Simulation summary

A free-standing 0.41 nm thick (112) film of Pt2Si (space group I4/mmm) (2 atomic layers) was studied in PBEsol on rescaled r2SCAN geometries (remark: not checked against measurements), where its excess energy over the bulk crystal (0 K) equals 0.823 eV/atom and its excess energy per nominal surface area (0 K) equals 1.75 J/m².